Calculated properties

PBEsol on HSE06 geometries gives the hydrogen-vacancy pair (H$_{i}$–v$_{Si}$) in diamond cubic Si (Fd$\bar{3}$m, No. 227) (charge -1, spin 1, about C3v symmetry, nucleus: Si with 4 Si at 2.36 to 2.37 Å, 2.37 Å from the atom with the most spin, mean of 6 alike) (remark: the ground state is unsure; the isotropic part lacks core polarization) an isotropic part of the ²⁹Si hyperfine tensor of -8.46 MHz and an axial component b of the ²⁹Si hyperfine tensor (A∥ = a + 2b) of -2.21 MHz.